HSE06 on r2SCAN geometries gives an O atom (bonded to 3 Ga; 2.53 Å from the defect) at an O vacancy holding two H (charge +2; as one H on metal and a hydroxyl; the missing O was bonded to 3 Ga; nearest metals Ga at 1.8 Å, Ga at 1.8 Å, Ga at 2.3 Å, Ga at 2.9 Å and Ga at 3.3 Å) in am-Ga2O3 (remark: such values missed their lab check; a learned potential made the glass) a ¹⁷O quadrupolar coupling constant C_Q of 5.14 MHz.
HSE06-D3(BJ)//r2SCAN+rVV10 predicts that the ligand transfer Cl* + HI → I* + HCl, which hands I to a top Hf atom (originally bonded to 4 O and 3 Cl) on Cl-terminated m-HfO2(-111) (9.2 Cl nm⁻²) (1.31 nm^2 surface supercell) (remark: not checked against measurements; a far lower form of the product probably exists; includes the strain of a crowded layer) has an energy of reaction from the isolated reactants to the adsorbed products, without desorption of 0.82 eV.
r2SCAN on HSE06 geometries gives the H_i–La_Zr center in Hf1 O4 Zr1 in Pc, No. 7 (polar orthorhombic phase, Hf and Zr in alternate (001) planes, charge -1, spin 1/2, about C1 symmetry, nucleus: Hf with 7 O at 2.06 to 2.23 Å, 3.37 Å from the atom with the most spin) (remark: this charge is never the stable one) a local spin population from Voronoi analysis of 0.026 electrons.
r2SCAN on HSE06 geometries predicts that Ru_Ti in rutile (TiO2) (charge 0, spin 1, about D2h symmetry, nucleus: O with 3 Ti at 1.95 to 1.98 Å, 4.08 Å from the atom with the most spin, mean of 8 alike) (remark: in a test radical the isotropic part was over 25% off the all-electron value) has an isotropic hyperfine parameter a for ¹⁷O of -0.37 MHz and a ¹⁷O dipolar hyperfine coupling T (A∥ = a_iso + 2T) of -0.34 MHz.
DFT (PBEsol) predicts that the band of the O-H stretch of hydrogen-bonded OH bonded to two Al (the higher in wavenumber of 2 such; one mode per cell) at the reacting site after the step O-H* + O-HfCl3* → (O)2HfCl2* + HCl (earlier: HfCl4 binds at O-H and loses Cl as HCl) on hydroxylated α-Al2O3(0001) (15.3 bridging OH/nm²) (supercell cross-section 1.4 nm²) (remark: not checked against measurements; the product may have lower forms; rough, from few k-points) has an I_IR per cell (in-plane, x + y) of 680 km/mol.
DFT (r2SCAN) predicts that B_i in N3 Nb4 in I4/mmm, No. 139 (lowest-energy site, B coordinated by 6 Nb) has a QTAIM atomic charge q(B) of -1.44 e and a Bader atomic volume of boron of 10.5 Å3.
ωB97M-V//ωB97X-D3(BJ) predicts that the gas-phase dissociation AlCl(SMe)⁺ → AlCl + SMe⁺ (rearranged) (remark: not checked against measurements) has a ΔE_diss(0 K) of 2.32 eV.
rev-vdW-DF2 gives the reaction Cu(cyclo[CCH2CH2CHCHCH2CH2CH])* → Cu* + cyclo[CCH2CH2CHCHCH2CH2CH]* on Al/Cu-terminated θ-CuAl2(101) (remark: this method puts whole depositions too far uphill) an energy change of the surface reaction, each species adsorbed on its own of -0.12 eV.
r2SCAN+rVV10 predicts that the reaction InMe3 → InMe2* + Me* (dissociative adsorption) on pristine W(110) surface (periodic surface cell, 1.13 nm²) (remark: not checked against measurements) has an energy of the product at the best site found, relative to the separated reactants of -3.31 eV.
HSE06 on r2SCAN+rVV10 geometries predicts that wurtzite GaN with Mg on 8.33% of the cation sites and Sn on 8.33% of the cation sites (stress-free, one quasi-random Ga40Mg4Sn4N48 cell, uniform polarization reversal through the layered hexagonal structure) has a computed E_gap (at the transition state) of 2.19 eV.
r2SCAN+rVV10 gives the reaction O-H* + SiMe3(OMe) + NH3 → O-SiMe3* + MeOH + NH3 (first ligand exchange) on α-cristobalite SiO2(101) with 4.9 single silanols per nm² (1.63 nm² cell) (remark: this method missed its lab check on barriers; a higher saddle may lie on the way; a lower path may exist; the saddle covers only a later part of the step; the saddle covers only part of the step) a barrier for the back reaction of the adsorbed products of 1.18 eV.
rev-vdW-DF2 gives an ordered monolayer of the thiol C4H10S (R-SH → RS* + ½ H2, R = butyl) on bare Ru(10-10) substrate (3.49 molecules/nm², 2 per cell) (remark: not checked against measurements) an average reaction energy per adsorbate (uncoated surface and gas as reference, negative = favourable) of -2.63 eV, an energy change per unit area on reaction of the gas with the uncoated surface (negative if energy is released) of -9.2 eV/nm² and a work function Φ of the uncoated substrate of 5.08 eV.
DFT (r2SCAN) predicts that the recoil ejection of H from the surface of H-modified Mo(110) (14.3 H nm⁻² added to the bare surface) (PKA: outermost H with 3 H–Mo bonds to the surface, direction: outward normal, cell: 0.84 nm², temperature: 0 K) (remark: this method missed its lab check on differences between elements' cohesive energies) has a neutral H removal energy at frozen geometry of 3.16 eV.
LAK on r2SCAN+rVV10 geometries gives 2H-MoTe2 (P63/mmc) substitutionally doped with niobium to 2.6×10²⁰ cm⁻³ (2% of the molybdenum sites) (periodically doped bulk layered solid, neutral dopants, cell held at the pristine r2SCAN+rVV10 size and shape, no spin-orbit interaction) (remark: not checked against measurements) a number of free holes per dopant atom of 1.
hybrid DFT (HSE06) predicts that the Nb_Zr–Cl_O center in monoclinic ZrO2 (charge +1, spin 1/2, on the O site with 3 Zr at a mean 2.09 Å, about C1 symmetry, nucleus: Nb with 6 O at 2.03 to 2.20 Å and 1 Cl at 2.37 Å, part of the defect and with the most spin) (remark: transition-metal guests' couplings missed their lab check; much of the isotropic part may be the PAW potential's error; the PAW potential put a test molecule's isotropic part far off; the orbital term is left out, and may be large) has a smallest-magnitude principal value of the ⁹³Nb hyperfine tensor of -90.7 MHz, a ⁹³Nb principal hyperfine coupling constant of intermediate magnitude of -240 MHz, a largest-magnitude ⁹³Nb A-tensor eigenvalue of -414 MHz and a core spin-polarization correction to the Fermi-contact hyperfine parameter a_iso of ⁹³Nb of -46.6 MHz.
BEEF-vdW on rev-vdW-DF2 geometries predicts that an ordered monolayer of the alcohol C10H5F17O (R-OH → RO* + ½ H2, R = 1H,1H,2H,2H-perfluorodecyl) on bare Co(0001) substrate (3.17 molecules/nm², 1 per cell) (remark: not checked against measurements; uncertain by about 0.2 μB) has an adsorption-induced change in the spin magnetic moment of the ferromagnetic slab of 0.1 μB per molecule.
harmonic transition-state theory on rev-vdW-DF2 predicts that the Ti(CH3)Cl3 + AlI2 → Ti(CH3)Cl2 + AlClI2 reaction with all species adsorbed on Al-terminated Al3Ti(110) (remark: this method missed its lab check on barriers) has a log10 k_fwd (s⁻¹ per site, unit coverages) at 200 °C of 8.3, a log10 k_fwd (s⁻¹ per site, unit coverages) at 300 °C of 9.1, a log10 k_fwd (s⁻¹ per site, unit coverages) at 400 °C of 9.7 and a log10 of the backward rate constant in site⁻¹ s⁻¹ at 300 °C and unit coverages of 11.0.
DFT (r2SCAN) predicts that a Ga dangling bond (backed by two As and one O) with added O near the interface of Al2O3 on cation-terminated In0.5Ga0.5As(001) (distance into In0.5Ga0.5As from interface 1: 0.4 Å (upper cation-terminated (001) face of In0.5Ga0.5As, Al2O3 overlayer)) (remark: one site in one model; one charge is only metastable; a lower structure may be missing; the passivant also bonds to other atoms; the same calculation in HSE06 missed its lab check) has an E(+1/0) − E_V, with E_V of In0.5Ga0.5As of 0.96 eV.
LAK on r2SCAN geometries gives an In atom (bonded to 6 O; 3.23 Å from the defect) at an O vacancy holding one H (charge -1; as H on metal; the missing O was bonded to 2 Ga; nearest metals Ga at 1.4 Å, Ga at 1.7 Å, Ga at 2.6 Å, In at 2.9 Å and In at 3.5 Å) in amorphous In-Ga-O with In:Ga = 1:2 (remark: such values missed their lab check, which had only other elements; a learned potential made the glass; metals trap two of the electrons, and in HSE06 such forms are almost never as stable as charge +1) a ¹¹⁵In C_Q of 239 MHz.
r2SCAN-D4//ωB97X-D3(BJ) gives the gas-phase exchange reaction between SiH[N(CH3)2]3 and SiH2Cl2 to form SiHCl[N(CH3)2]2 + SiH2ClN(CH3)2 (remark: not checked against measurements) a ΔH_rxn at 298 K of -21.9 kJ/mol.
RPBE-D3//r2SCAN+rVV10 gives Hf(NEtMe)4 adsorbed on hydroxylated bixbyite In2O3(111), with 3.4 bridging OH per nm² (coverage 0.56 per nm², intact) (remark: not checked against measurements; at best metastable, as a reacted form is lower in r2SCAN+rVV10; a bond of the surface opens) an electronic adsorption energy ΔE_ads, exothermic negative of -1.47 eV.
rev-vdW-DF2 predicts that solid Fe(C9H10BN6)2 (C9H10BN6 has SMILES c1cnn([BH-](n2cccn2)n2cccn2)c1) (molecular crystal, space group P42/ncm, 4 formula units per primitive cell) has a mean bond length ⟨d(Fe–N)⟩ of 1.942 angstrom, a smallest intermolecular C–H separation of 2.66 angstrom, a smallest intermolecular B–H separation of 2.87 angstrom and a minimum intermolecular H–H distance of 2.16 angstrom.
DFT (r2SCAN) predicts that Co on N's site in TaN in P-62m (rich limits set by the pure elements or spontaneous vacancies, ignoring other compounds) (remark: not checked against measurements; may not be converged with the cell's size) has a heat of solution of bulk cobalt at the Ta-rich limit of 3.96 eV and a heat of solution of bulk cobalt at the N-rich limit of 6.66 eV.
PBEsol on HSE06 geometries gives the Sc_Mg–Ga_Mg center in Mg1 O1 (charge -1, spin 1/2, about C2v symmetry, nucleus: Ga with 6 O at 2.19 to 2.44 Å, part of the defect, 2.71 Å from the atom with the most spin) (remark: not a gapped ground state in this method) a ⁶⁹Ga quadrupole coupling constant of -12.4 MHz and a local spin population from Voronoi analysis of 0.037 electrons.